DFT results

## orthorhombic MnScInSe3 (#63)
r²SCAN+rVV10 results
largest spin moment within a sphere: 4.03 μB

## tetragonal Mg2HfFeRh4 (#123)
DFT (r2SCAN) results
absorption of a small sphere in water (400 to 700 nm): 13 μm²/μm³
absorption of a small sphere in water (700 to 1350 nm): 4.4 μm²/μm³